Simulation summary

r2SCAN meta-GGA predicts that Hf2TiSnSe8 in C2/m (remark: doubtful: it includes the strain energy of another functional's geometry) has an E_mix (ref. HfSnSe4 and HfTiSe4, both P-3m1) of 24.33 meV per atom.